Computed values

Compound & Symmetry & Functional & Result \\
\hline
Fr2MnCl4 & I4/mmm & r2SCAN+U+rVV10 & basal-plane hole effective mass 9.1 m_0; effective hole mass along the crystallographic c axis 13 m_0 \\
Ca3Sn2S7 & Ima2 & r2SCAN+rVV10 & hole effective mass along [100] 1.9 m_0; hole effective mass along b 4.2 m_0; effective hole mass along the crystallographic c axis 5.3 m_0 \\
Sr3CaNi2W2O12 & #1 & r2SCAN+U & hole mass mh at 22 degrees from [1−1−1] 3.1 m_0; hole mass mh at 22 degrees from [1−11] 4.7 m_0; hole mass mh at 4 degrees from [110] 10 m_0 \\
Gd2Zr2O7 & C2/m & r2SCAN meta-GGA & hole mass mh at 8 degrees from [10−1] 1.3 m_0; hole effective mass along b 3.4 m_0; hole mass mh at 5 degrees from [101] 10 m_0 \\
TlMgIO6 & #149 & r2SCAN meta-GGA & basal-plane hole effective mass 16 m_0; effective hole mass along the crystallographic c axis 2.6 m_0 \\
C15H13NO5 & P1 & r2SCAN+rVV10 & hole effective mass mh* at 3° from [010] 8.3 m_0 \\
BaSeS & #63 & r2SCAN+rVV10 & effective hole mass along the crystallographic c axis 0.38 m_0; hole effective mass along b 0.91 m_0; hole effective mass along [100] 3.4 m_0 \\
Li8As2Po & #71 & r2SCAN meta-GGA & hole effective mass along [100] 0.33 m_0; hole effective mass along b 0.64 m_0; effective hole mass along the crystallographic c axis 1.5 m_0 \\
CsNaPdBi2 & #63 & r2SCAN+rVV10 & effective hole mass along the crystallographic c axis 0.38 m_0; hole effective mass along b 1.2 m_0; hole effective mass along [100] 1.7 m_0 \\
C10H14N4O4S & #43 & r2SCAN+rVV10 & hole effective mass along b 5.1 m_0; effective hole mass along the crystallographic c axis 8.8 m_0; hole effective mass along [100] 19 m_0 \\
KNaGa2H8 & #166 & r2SCAN meta-GGA & basal-plane hole effective mass 1.2 m_0; effective hole mass along the crystallographic c axis 3.7 m_0 \\
Na4B2O5 & #15 & r2SCAN meta-GGA & hole effective mass at 19 degrees from the crystallographic a direction 6.9 m_0; hole effective mass along b 22 m_0 \\
K2Ti2O5 (potassium dititanate) & #12 & r2SCAN meta-GGA & hole effective mass mh* at 22° from the (001) normal 2.8 m_0; hole mass mh at 5 degrees from [10−1] 3.8 m_0; hole effective mass along b 4.7 m_0 \\
glaserite-type K3YbV2O8 & - & r2SCAN meta-GGA & basal-plane hole effective mass 12 m_0 \\
Pb2CrUO6 & C2/m & r2SCAN+U & hole effective mass at 2 degrees from the crystallographic a direction 13 m_0; hole effective mass along b 16 m_0 \\
SiOCl2 & P-1 & r2SCAN+rVV10 & hole mass mh at 19 degrees from [10−1] 2.1 m_0; hole mass mh at 7 degrees from [1−10] 4.9 m_0; hole mass mh at 12 degrees from [111] 19 m_0 \\